| Formula | Case | Functional | Number of gauche bonds in the tails [per cell] | Mean number of bonds to the surface [per molecule] | Mean bond length from the molecule's O to the surface's Cu [Å] |
|---|---|---|---|---|---|
| adsorbate-free Cu(100) surface | ordered monolayer of the phosphonic acid C18H39O3P (R-PO(OH)2 → RPO3* + H2, R = octadecyl), 1-molecule cell, 3.94 molecules/nm² | rev-vdW-DF2 | 0 | 4 | 1.96 |